According to r²SCAN+rVV10 shifted to the HSE06 gap, C28H20Cl6FeN4 in P-1 has a lowest photon energy with direct absorption coefficient α_dir ≥ 1 μm⁻¹ of 3.14 eV, a calculated absorption threshold measured from the band-gap energy of 0.02 eV, a lowest photon energy with direct absorption coefficient α_dir ≥ 10 μm⁻¹ of 3.20 eV, an α_dir(589 nm) of 0.00 per μm and a photovoltaic efficiency limit of a 0.5 μm film from direct optical transitions of 2.7 %.
At the r2SCAN level, Ca6Au5Bi in Cmmm shows an imaginary part of the dielectric constant due to interband transitions at 3 eV of 5.7 and an imaginary part of the dielectric constant due to interband transitions at 5 eV of 5.6.
At the r2SCAN level, CdVO3Cl in Pnma shows a bulk modulus of 48 GPa.
According to r2SCAN, Hf4Nb2Sn3C3 in C2/c has a Drude plasma energy ħΩ_p of 4.14 eV, a r.m.s. Fermi speed of 5.48 ×10⁵ m/s, a product of resistivity and mean free path of 17.2 ×10⁻¹⁶ Ω m², a smallest principal plasma frequency of 2.63 eV, a ħω_p (max) of 4.74 eV and a ρ × λ (best axis) of 13.7 ×10⁻¹⁶ Ω m².
According to r2SCAN, lanthanum in P6/mmm has a formation enthalpy of 0.01 eV atom⁻¹.
According to r2SCAN, BaAu6Zn12 in R-3m has a hyperbolic bandwidth of 0.00 eV and an average interband ε₂ between 800 and 2500 nm of 47.
At the r2SCAN level, YIn2Sn in P4/mmm shows a bulk modulus of 62 GPa.
According to r2SCAN, NbCo2B in P21/c has a Nb 4d orbital occupancy per atom of 4.2, a mean energy of the filled niobium 4d states measured from the Fermi level of -3.03 eV, a Co 3d orbital occupancy per atom of 7.8, a mean energy of the filled cobalt 3d states measured from the Fermi level of -2.47 eV, a B 2p orbital occupancy per atom of 2.7 and a mean energy of the filled boron 2p states measured from the Fermi level of -4.15 eV.
According to r²SCAN+U+rVV10, Cs2WCl4F2 in C2/m has a mean Bader charge on cesium atoms of 0.89 e, a mean Bader charge on tungsten atoms of 2.38 e, a mean Bader charge on chlorine atoms of -0.67 e and a mean Bader charge on fluorine atoms of -0.74 e.
At the r²SCAN+rVV10 level, Sr2CdBiAs in Cmc21 shows a b-axis electron effective mass of 0.098 m_0, a c-axis electron effective mass of 0.10 m_0 and an effective mass of electrons along the crystallographic a axis of 0.11 m_0.
According to r2SCAN, Sr2PdAgAl4 in Amm2 has an imaginary part of the dielectric constant due to interband transitions at 0.5 eV of 53, an imaginary part of the dielectric constant due to interband transitions at 0.75 eV of 48, an imaginary part of the dielectric constant due to interband transitions at 1 eV of 24, an imaginary part of the dielectric constant due to interband transitions at 1.25 eV of 16, an imaginary part of the dielectric constant due to interband transitions at 1.5 eV of 15 and an imaginary part of the dielectric constant due to interband transitions at 2 eV of 9.9.
According to r2SCAN, Ti2MnFe in P4/mmm has an average interband ε₂ between 800 and 2500 nm of 30.